First-principles data

| formula | symmetry | case | functional | remark | result |
|---|---|---|---|---|---|
| gas-phase reaction GaF3 + H2O → GaF2(OH) + HF | - | - | CCSD(T)//PBE0-D3(BJ) | not checked against measurements | reaction enthalpy at 298 K 10.3 kJ/mol |
| MgF$_{2}$(110) slab | No. 136 | rutile structure, 16.3 Å thick slab, F-terminated on both sides, relaxed in a (1×1) surface cell, cleaved between atomic planes 0.69 Å apart, Mg atom 1.13 Å below the topmost atom | r2SCAN | - | outward displacement from the bulk site 0.18 Å; lateral displacement from the bulk site 0.00 Å; Bader charge 1.72 e; shortest Mg-F distance 1.891 Å |
| Rh(cyclo[C(CHCH3)CHCHCHCH])(chd) adsorbed on Rh(211) | - | chd: 1,3-cyclohexadiene | rev-vdW-DF2 | some starts fell apart, so it may be short-lived | net Bader charge on the adsorbate -0.24 e; work function change on adsorption (one adsorbate per 1.78 nm²) -0.86 eV; highest harmonic wavenumber of the adsorbate 3108 cm-1 |
| the reaction Al(CH3)ClF* → AlClF* + CH3* on Al-terminated RuAl(100) | - | - | harmonic transition-state theory on optB88-vdW//rev-vdW-DF2 | the same calculation in rev-vdW-DF2 missed its lab check on barriers; no saddle, as the path falls straight to the products | log10 of the forward rate constant in s⁻¹ (200 °C) 2.0; log10 of the forward rate constant in s⁻¹ (300 °C) 4.0; log10 of the forward rate constant in s⁻¹ (400 °C) 5.3; log10 of the backward rate constant in s⁻¹ (300 °C, per site at unit coverages) 8.7; log10 of the reaction probability per collision from the gas (300 °C) 0.0 |
| amorphous InGaZnO_x (In/Ga/Zn molar ratio 5/1/3) | - | Ga atom (bonded to 4 O at 1.85 to 1.91 Å), melt-quench model no. 2, without defects | LAK on r2SCAN geometries | such values missed their lab check; a learned potential made the glass | quadrupole coupling C_Q of ⁷¹Ga -12.1 MHz |
| a-Si$_{3}$N$_{4}$ surface bearing 4.3 NH$_{2}$ groups and 4.3 NH groups per nm² | - | reaction [C4H11N]* + MoCl5 → [C4H11N]·MoCl5 at a full inhibitor layer of butylamine (bound by BuNH2 → C4H11N*; 1.7 per nm²), lateral cell area: 1.16 nm² | r2SCAN+rVV10 | not checked against measurements; its edge-sharing tetrahedra may be unusually reactive; one patch of a glass that a learned potential made; the slab has a lower form | reaction energy (from the separated reactants to the adsorbed products) -1.92 eV; reaction energy (from the separated reactants to the separated products) -0.58 eV |
| aqueous oxidation of the Si-Si bond of SiH3-SiH3 (a cluster model of silicon) by H2O2 with HF | - | 3 additional explicit water molecules, 1 M preassociated etchant, single-step oxidation | ωB97M-V/C-PCM//B3LYP-D4 | this method missed its lab check | Gibbs energy barrier at 25 °C (largest rise from the reactants or any minimum reached first) 142.8 kJ/mol; log10 of the Eyring rate per bond in s⁻¹ (25 °C, 1 mol/L of preassociated etchant) -12.2 |
| Ge-doped β-Ga$_{2}$O$_{3}$ (C2/m, 2.5% of Ga sites substituted, 9.5×10²⁰ cm⁻³) | - | periodic neutral impurity centers of C$_{1h}$ symmetry, 4 O in the first coordination shell, pristine r2SCAN lattice vectors, non-SOC calculation | r2SCAN | not checked against measurements; another form is close in energy, and other methods may prefer it | band velocity relative to the undoped band's (corrected for the array's band folding, at the Fermi surface) 1; spectral weight kept by the unfolded band (at the Fermi surface) 97 %; share of the band on Ge (at the Fermi surface) 3.2 %; share of the band on the replaced atom before doping (at the Fermi surface) 1.2 % |
| loss of F⁻ from NbF$_{2}$Cl$_{2}$ on gas-phase electron attachment to leave neutral NbFCl$_{2}$ | - | - | B2GP-PLYP-D3(BJ)//ωB97X-D3(BJ) | not checked against measurements | thermochemical threshold energy at 0 K 2.22 eV |
| a-InGaZnO$_{4}$ model prepared by cooling at 270 K/ps | - | O atom (bonded to 2 In and 1 Zn; 3.01 Å from the defect) at an O vacancy holding one H (charge -1; as H on metal; the missing O was bonded to 2 In and 1 Ga; nearest metals Ga at 1.6 Å, In at 2.1 Å, In at 2.7 Å, Ga at 3.5 Å and Ga at 3.6 Å) | r2SCAN | such values missed their lab check; a learned potential made the glass; it may ionize in a larger cell; metals trap two of the electrons, and in HSE06 such forms are almost never as stable as charge +1 | quadrupole coupling C_Q of ¹⁷O 5.57 MHz; field-gradient asymmetry η 0.53 |
| free-standing (010) slab of polar orthorhombic (Pca21) HfO$_{2}$ with 2 cation layers | - | c as the polar axis, unpassivated | r2SCAN+rVV10 | this method missed its lab check | change from the bulk in the spacing between cation layers 1 and 2 (counted from the surface, mean of both faces) -8.4 % |
| amorphous InGaZnO_x (In/Ga/Zn molar ratio 10/1/1) | - | In atom (with a share of the trapped electrons; neighbours O at 2.16, 2.17, 2.35 and 2.48 Å; nearest metal Zn at 2.57 Å; 2.58 Å from the defect) at interstitial H (charge -1; as a hydroxyl; nearest metals In at 2.6 Å, Ga at 2.6 Å, Ga at 2.8 Å, In at 2.8 Å and In at 3.1 Å) | r2SCAN | such values missed their lab check, which had only other elements; a learned potential made the glass; it may ionize in a larger cell; metals trap two of the electrons, and in HSE06 such forms are almost never as stable as charge +1; includes a lasting rearrangement of the glass | quadrupole coupling C_Q of ¹¹⁵In -381 MHz; field-gradient asymmetry η 0.31 |
| wurtzite ZnS doped with 16.7% Ca on the cation sites | - | no applied stress, one SQS realization with cell contents Zn$_{40}$Ca$_{8}$S$_{48}$ | PBEsol | not checked against measurements | lattice constant a 3.903 Å; lattice constant c 6.259 Å |
| Si-O bond breaking by HF$_{2}$⁻(aq) in SiO$_{2}$ modeled as a Si(OH)$_{3}$-OSi(OH)$_{3}$ cluster | - | associative attack at 1 molar etchant, with 3 more water molecules included explicitly | ωB97M-V/SMD//B3LYP-D4 | this method missed its lab check | Gibbs energy of the product complex relative to the separated reactants (25 °C) -3.3 kJ/mol |
| polar orthorhombic (Pca21) HfO2 with Gd on 3.12% of the cation sites and F on 1.56% of the anion sites | - | stress-free, one quasi-random Hf31GdO63F cell, uniform polarization reversal through the tetragonal structure | r2SCAN+rVV10 | 4f levels left out | volume per cation site (at the transition state) 33.38 Å³; theoretical band gap (at the transition state) 5.21 eV |
| one adsorbed Ir atom at a close-packed step edge of Ir(100) | - | - | RPBE | - | energy at the step's foot relative to the terrace -0.299 eV |
| hcp Hf bicrystal boundary of symmetric tilt type, GB plane (11$\bar{2}$5), tilt axis [1$\bar{1}$00] | - | - | PBEsol + Landauer transport | the same calculation in r2SCAN missed its lab check; a lower structure may exist; may depend on the cell's size | specific resistance 2.74 fΩ m²; mean electron reflection probability 61.6 %; Landauer conductance per area 0.2243 ×10¹⁵ S/m² |
| Ru | No. 194 | N_i–N_i defect pair, supercell: 96 sites, separation: 4.31 Å, shared host neighbors: none, Ru neighbors of each N: 6 | r2SCAN | - | change in the relaxation volume on pairing 0.2 Å³; largest displacement of a host atom 0.13 Å; Bader charge of N -1.09 e; shortest N-Ru distance 2.00 Å |
| dissociation of SiI$_{3}$N(C(CH$_{3}$)(NCH$_{3}$))(CH$_{3}$)* into Me-amd* and SiI$_{3}$* on the Si-terminated IrSi(011) surface (axes b < a < c) | - | Me-amd: N,N'-dimethylacetamidinate | harmonic transition-state theory on r2SCAN+rVV10//rev-vdW-DF2 | the same calculation in rev-vdW-DF2 missed its lab check on barriers; a lower, chelated state may have been missed; the path may rise further; a lower path, on which other bonds change too, may exist; only an estimate, as no saddle converged; further bonds break past the saddle | log10 of the forward rate constant in s⁻¹ (200 °C) 6.9; log10 of the forward rate constant in s⁻¹ (300 °C) 7.9; log10 of the forward rate constant in s⁻¹ (400 °C) 8.6 |
| fluorinated anatase TiO$_{2}$(101) surface bearing 10.3 F per nm² | - | reaction TiCl3* + F* + HCl(g) → TiCl4* + HF(g) at a top Ti atom (originally bonded to 4 O and 2 F), lateral cell area of 1.16 nm² | RPBE//r2SCAN+rVV10 | not checked against measurements; a state may be metastable | reaction energy of the ligand's uptake 0.40 eV |
| the Σ3 (77-2)/(1 1 10)[1-10] asymmetric tilt grain boundary in bcc Ta | - | - | RPBE | the same calculation in r2SCAN missed its lab check | grain boundary energy 0.999 J/m² |
| amorphous Ta$_{2}$O$_{5}$ surface bearing 4.7 OH groups per nm² | - | MoO2Cl2 adsorbed on a full inhibitor layer of butylphosphonic acid (bound by BuPO3H2 + OH* → PC4H10O3* + H2O; 4.7 per nm²), less one molecule per cell,, lateral cell area: 1.27 nm² | rev-vdW-DF2//r2SCAN+rVV10 | not checked against measurements; one patch of a glass that a learned potential made; the reference layer relaxed to a lower form; the slab has a lower form | molecular adsorption energy (negative if bound) -1.00 eV |
| gaseous IrCp(C2Me2)(CO)⁺ | - | doublet, cation of: (2-butyne)(carbonyl)(cyclopentadienyl)iridium | ωB97X-D3(BJ) | - | shortest Ir-C distance (center to ligand) 1.907 Å; longest Ir-C distance (center to ligand) 2.264 Å; C-Ir-C2Me2 angle 97 degrees; C-Ir-Cp angle 127 degrees; C2Me2-Ir-Cp angle 136 degrees |
| InP | - | fluorine incorporated on the phosphorus sublattice ($\mathrm{F_{P}}$), uncharged defect, fluorine relaxed away from the ideal site, effectively an interstitial with an adjacent vacancy | r2SCAN + T-matrix and Boltzmann transport | this method missed its lab check; rough, as an atom is too loosely held to be harmonic | lattice thermal conductivity at 300 K (1e17 defects/cm³) 63.0 W/(m K); lattice thermal conductivity at 300 K (1e18 defects/cm³) 55.3 W/(m K); lattice thermal conductivity at 300 K (1e19 defects/cm³) 34.4 W/(m K); lattice thermal conductivity at 300 K (1e20 defects/cm³) 14.9 W/(m K) |
| polycrystalline CsCl-type IrAl interconnect line with 1 nm of nonconducting liner | - | trench twice as deep as wide, 295 K, diffuse walls, grain length a third of the conductor's width | PBEsol + a Boltzmann-Landauer line model | not checked against measurements; some of the line model's inputs missed their lab checks; the grain boundaries' resistance may not be converged | resistance per length (12 nm wide trench) 10800 Ω/μm |
| bare W(110) slab | - | reaction [S]* + Mo(C6H6)2 → [S]Mo(C6H6)* + C6H6 at a full inhibitor layer of butanethiol (bound by BuSH → C4H9* + S* + ½ H2; 2.7 per nm²), lateral cell area: 1.48 nm² | r2SCAN+rVV10 | an unconfirmed saddle | Bader charge of the reacting S atom at the transition state -0.96 e; Bader charge of the reacting Mo atom at the transition state 1.21 e |
| the gas-phase silylation TiBr4 + SiHCl3 → Ti(SiCl3)Br3 + HBr | - | - | ωB97X-D3(BJ) | - | Ti-Br distance (reacting bond in the first reactant) 2.30 Å; Ti-Br Mayer bond order (reacting bond in the first reactant) 1.24; Hirshfeld charge on the Ti in the first reactant 0.30 e; H-Si distance (reacting bond in the second reactant) 1.47 Å; H-Si Mayer bond order (reacting bond in the second reactant) 0.94 |
| GaP | - | Ga vacancy, defect charge -3, conc. 1E20 cm-3, temp. 300 K, relaxation-time approx., w/o free-carrier scattering | HSE06 (partly with r2SCAN force constants) + T-matrix and Boltzmann transport | the same calculation in r2SCAN missed its lab check on dopants that give free carriers; the defect's scattering is probably a little low; the change in the bonds probably reaches beyond the atoms calculated; from a small supercell, whose images affect the defect strongly; a lower structure may have been missed; this charge state may not be the stable one | phonon frequency (below which 50% of the heat is carried) 1.3 THz; phonon mean free path (below which 50% of the heat is carried) 520 nm |
| a 2-atom Pt cluster on bare GaN(10-10) | - | lowest form found, unreacted with the surface | PBEsol | the same calculation in r2SCAN+rVV10 missed its lab check; the program warned about an electronic state | binding energy per atom against free atoms (positive if bound) 4.53 eV |
| shorted MIM capacitor with a wurtzite Al$_{0.67}$Sc$_{0.33}$N(0001) dielectric and Al(111) electrodes | - | MFM stack with abrupt interfaces, single-domain FE of 8 cation layers, lower-fraction cation in ordered zigzag chains, FCC aluminum strained to the FE lattice | r2SCAN+rVV10 | this method missed its lab check; an electrode reconstructed; includes any change in the interface's bonding | change in the electron barrier on polarization switching (pointing away from the electrode minus toward it) -0.16 eV; change in the electron barrier on polarization switching (pointing away from the electrode minus toward it, scaled to a thick film) -0.16 eV; effective screening length -0.007 Å |
| Si | - | substitutional tantalum ($\mathrm{Ta_{Si}}$), charge 0, spin 1/2, about D2d symmetry, nucleus: Si with 4 Si at 2.35 to 2.36 Å, 3.88 Å from the atom with the most spin, mean of 4 alike | HSE06 | the isotropic part lacks core polarization | principal ²⁹Si hyperfine value (smallest in size) -0.97 MHz; principal ²⁹Si hyperfine value (middle in size) -1.30 MHz; principal ²⁹Si hyperfine value (largest in size) -1.30 MHz |
| bare Cu(110) slab | - | butanethiol adsorbed, at a gas pressure of 10 Pa, in a 1.08 nm² simulation cell | transition-state theory on rev-vdW-DF2//r2SCAN+rVV10 | this method missed its lab check on desorption | log10 of the equilibrium fractional coverage by the intact molecule, ignoring reactions (250 °C) -3.6 |